Simulation summary

a Ga vacancy with added 2 H near the interface of pseudomorphic Al0.25Ga0.75N on GaN(0001), 4.2 Å into the Al0.25Ga0.75N from interface 1, the Ga face, (0001), of GaN against Al0.25Ga0.75N | r²SCAN (remark: one site in one model; a broken-symmetry spin state; not checked against measurements) | E$_B$ (positive = exothermic binding) from 2 atomic H, same charge +1 on both sides of the reaction 9.38 eV
V_O with 2 added H near the a-SiO$_2$/a-InGaZnO$_4$ interface, 6.3 Å into the a-InGaZnO$_4$ from interface 2 | HISS (remark: one site in one model; an unsure charge correction; a lower structure may be missing; the passivant doesn't stay bonded at the defect; includes a wider rearrangement of the stack; its depth differs with its charge; not checked against measurements) | E$_b$ relative to 2 free H atoms (positive if bound), E$_F$ at the VBM of a-InGaZnO$_4$ 11.79 eV | −ΔE for the capture of 2 free H atoms, E$_F$ at midgap of a-InGaZnO$_4$ 8.24 eV
an O vacancy with added 2 H near the interface of orthorhombic Hf0.5Zr0.5O2(100) on amorphous SiO2, 3.0 Å into the orthorhombic Hf0.5Zr0.5O2 from interface 1 | r²SCAN (remark: one site in one model; a nearby site is lower; a lower state of another sort isn't counted; not checked against measurements) | E$_B$ (positive = exothermic binding) from 2 atomic H, same charge +2 on both sides of the reaction 4.52 eV | binding energy (positive if bound) relative to 2 free H atoms (Fermi level at mid-gap of orthorhombic Hf0.5Zr0.5O2) 4.52 eV
V_O with 2 added H near the a-ZrO$_2$/a-Al$_2$O$_3$ interface, 0.1 Å into the a-Al$_2$O$_3$ from interface 1 | HISS (remark: one site in one model; includes a wider rearrangement of the stack; a lower structure may be missing; not checked against measurements) | E$_B$ (positive = exothermic binding) from 2 atomic H, same charge +2 on both sides of the reaction 4.52 eV
an O vacancy with added 2 H near the interface of Al2SiO5 on GaN(0001), 0.8 Å into the amorphous Al2SiO5 from interface 1, the Ga face, (0001), of GaN against Al2SiO5 | r²SCAN (remark: one site in one model; not checked against measurements) | dissociation energy into 2 free H atoms, Fermi level at the CBM of GaN 5.38 eV
a Si vacancy with added 2 H near the interface of pseudomorphic Si0.5Ge0.5 on Si(001), 3.4 Å into the Si from interface 1 | r²SCAN (remark: one site in one model; not checked against measurements) | E$_B$ (positive = exothermic binding) from 2 atomic H, same charge 0 on both sides of the reaction 6.16 eV | E$_B$ (positive = exothermic binding) from 2 atomic H, same charge -2 on both sides of the reaction 5.63 eV | energy released on binding 2 free H atoms, E$_F$ = E$_{VBM}$ of Si$_{0.5}$Ge$_{0.5}$ 6.16 eV | binding energy vs. 2 free H atoms (bound if > 0), Fermi energy at the centre of the Si$_{0.5}$Ge$_{0.5}$ gap 5.95 eV | dissociation energy into 2 free H atoms, Fermi level at the CBM of Si$_{0.5}$Ge$_{0.5}$ 5.74 eV
regular Si-Si bond with added 2 H near the interface of SiO$_2$ on Si$_{0.75}$Ge$_{0.25}$(001) strained to Si, within Si$_{0.75}$Ge$_{0.25}$, 1.5 Å from interface no. 1 | HISS (remark: one site in one model; includes a wider rearrangement of the stack; its depth differs with its charge; not checked against measurements) | E$_B$ (positive = exothermic binding) from 2 atomic H, same charge 0 on both sides of the reaction 3.96 eV | energy released on binding 2 free H atoms, E$_F$ = E$_{VBM}$ of Si$_{0.75}$Ge$_{0.25}$ 3.96 eV | binding energy vs. 2 free H atoms (bound if > 0), Fermi energy at the centre of the Si$_{0.75}$Ge$_{0.25}$ gap 3.96 eV | dissociation energy into 2 free H atoms, Fermi level at the CBM of Si$_{0.75}$Ge$_{0.25}$ 3.96 eV
an O vacancy with added 2 H near the interface of amorphous Al2O3 on bixbyite In2O3(001), 0.1 Å into the amorphous Al2O3 from interface 1 | HSE06 (remark: one site in one model; includes a wider rearrangement of the stack; the passivant doesn't stay bonded at the defect; the defect moves or rebonds away from this site; an unsure charge correction; not checked against measurements) | binding energy (positive if bound) relative to 2 free H atoms (Fermi level at the CBM of bixbyite In2O3) 5.95 eV
O vacancy with added 2 H near the interface of SiO2 on the polar faces of 4H-SiC, 0.7 Å into the a-SiO$_2$ from interface 2, (000$\bar{1}$) C face of 4H-SiC in contact with SiO$_2$ | HISS (remark: one site in one model; not checked against measurements) | E$_B$ (positive = exothermic binding) from 2 atomic H, same charge 0 on both sides of the reaction 6.68 eV | binding energy (positive if bound) relative to 2 free H atoms (Fermi level at the VBM of 4H-SiC) 6.68 eV | binding energy (positive if bound) relative to 2 free H atoms (Fermi level at mid-gap of 4H-SiC) 6.68 eV | binding energy (positive if bound) relative to 2 free H atoms (Fermi level at the CBM of 4H-SiC) 6.68 eV
V_O with 2 added H near the a-HfO$_2$/a-InGa$_3$Zn$_2$O$_8$ interface, 1.4 Å into the a-InGa$_3$Zn$_2$O$_8$ from interface 1 | HISS (remark: one site in one model; includes a wider rearrangement of the stack; a lower structure may be missing; the passivant doesn't stay bonded at the defect; not checked against measurements) | E$_B$ (positive = exothermic binding) from 2 atomic H, same charge +2 on both sides of the reaction 4.33 eV | −ΔE for the capture of 2 free H atoms, E$_F$ at midgap of a-InGa$_3$Zn$_2$O$_8$ 8.40 eV | energy required to remove 2 H as free atoms, with E$_F$ at the CBM of amorphous InGa$_3$Zn$_2$O$_8$ 4.59 eV